DFT results

## GaAg3 (P63/mmc)
vdW-DF2 results
ΔH_f: 0.05 eV atom⁻¹

## r-TiAl2, (001) in-plane biaxial strain of +3%, no out-of-plane cell relaxation
MEAM (force field) results
strain-induced change in total energy: 25.48 meV atom⁻¹
average in-plane normal stress (+ tensile, − compressive): 7.652 GPa